formula & functional & remark & work function of the surface without the incoming O$_{2}$ [eV] \\
\hline
O$_{2}$ on O-covered Re(0001) (θ$_{O}$ = 3/4 ML) at a strain of -4.5% & the mean of r2SCAN and BEEF-vdW & may be unconverged & 6.64 \\